{"formula": "FePtNi6", "sg": "Fm-3m", "xc": "PBEsol", "heat of formation [eV per atom]": -0.1}
{"formula": "EuPt4In4", "sg": "P63/mmc", "xc": "PBE+U", "heat of formation [eV per atom]": -0.5}
{"formula": "InGaSTe", "sg": "Fmmm", "xc": "r2SCAN", "heat of formation [eV per atom]": -0.3}
{"formula": "NiAs-type TiS", "xc": "PET-OMat-S (machine-learned potential)", "heat of formation [eV per atom]": -1.5, "experiment": "formation enthalpy = -282.1 kJ/mol (298.15 K)"}
{"formula": "Na3AsS4", "sg": "P-43m", "xc": "PBEsol", "heat of formation [eV per atom]": -0.7}
{"formula": "LuInN2", "sg": "P4/mmm", "xc": "PBEsol", "heat of formation [eV per atom]": -0.9}
{"formula": "Ni3NCl3", "sg": "Pm-3m", "xc": "PBEsol", "heat of formation [eV per atom]": 0.1}
{"formula": "NiInSi", "sg": "I4mm", "xc": "PET-OMat-S (machine-learned potential)", "remark": "doubtful: it includes the strain energy of another functional's geometry", "heat of formation [eV per atom]": 0.0}
{"formula": "sigma-Ta2Al", "sg": "P42/mnm", "xc": "PBE", "heat of formation [eV per atom]": -0.2, "experiment": "formation enthalpy = -34.2 kJ/mol, or -0.118 eV/atom (298 K, Knudsen effusion mass spectrometry)"}
{"formula": "NaBaTiNbO6", "sg": "F-43m", "xc": "PBEsol", "heat of formation [eV per atom]": -2.9}
{"formula": "WSi2", "sg": "Fm-3m", "xc": "MACE-MPA-0 (machine-learned potential)", "heat of formation [eV per atom]": 0.5, "experiment": "WSi2 (I4/mmm): formation enthalpy = -91.8 kJ/mol"}
{"formula": "WNb2Mo3Co7", "sg": "R3m", "xc": "r2SCAN", "remark": "doubtful", "heat of formation [eV per atom]": 0.0}
{"formula": "NaNb4O5F", "sg": "P4/mmm", "xc": "SevenNet-l3i5 (machine-learned potential)", "heat of formation [eV per atom]": -2.2}
{"formula": "rutile SnO2", "sg": "P42/mnm", "xc": "r2SCAN", "heat of formation [eV per atom]": -1.9, "experiment": "formation enthalpy = -138.8 kcal/mol, or -2.006 eV/atom (rutile)"}
{"formula": "GeCO4", "sg": "P21", "xc": "PBEsol", "heat of formation [eV per atom]": -1.3}
{"formula": "LiNi", "sg": "Pm-3m", "xc": "LAK", "heat of formation [eV per atom]": 0.2}
{"formula": "Ti4VN5", "sg": "R-3m", "xc": "PBEsol", "heat of formation [eV per atom]": -1.8}
{"formula": "In2Ga3P5", "sg": "R3m", "xc": "PBE", "remark": "doubtful: it includes the strain energy of another functional's geometry", "heat of formation [eV per atom]": -0.3}
{"formula": "Zr3N4", "sg": "I-43d", "xc": "rev-vdW-DF2", "remark": "doubtful: it includes the strain energy of another functional's geometry", "heat of formation [eV per atom]": -1.6}
{"formula": "KAgGeS3", "sg": "P2_1", "xc": "PET-MAD-S 1.6 (machine-learned potential)", "heat of formation [eV per atom]": -0.7}
{"formula": "Hf2ZrTiN4", "sg": "R3m", "xc": "PBEsol", "heat of formation [eV per atom]": -1.9}
{"formula": "Ga3Al3N3As2P", "sg": "P31m", "xc": "PBEsol", "heat of formation [eV per atom]": -0.3}
{"formula": "AuGaSeTe", "sg": "R3m", "xc": "r2SCAN+D3(BJ)", "heat of formation [eV per atom]": -0.1}
{"formula": "TiGe", "sg": "F-43m", "xc": "PBE", "heat of formation [eV per atom]": 0.4}